Computed values

r2SCAN meta-GGA gives Sc$_6$Si$_{10}$O$_{29}$ (P-1) an optical dielectric constant of 3.16, a lowest optical phonon frequency at Γ of 69 cm⁻¹ and a highest zone-centre vibrational frequency including the LO shift of 1204 cm⁻¹.
HSE06, on the structure from r²SCAN+U gives double perovskite La$_2$NiTiO$_6$ an optical dielectric constant of 5.03.
r2SCAN meta-GGA predicts that Na2SnGeBr6 (R3) has an optical dielectric constant of 3.92.
r2SCAN meta-GGA gives MgBeSiO$_4$ (Pnma) an optical dielectric constant of 2.72, a lowest optical phonon frequency at Γ of 89 cm⁻¹ and a highest zone-centre vibrational frequency including the LO shift of 1154 cm⁻¹.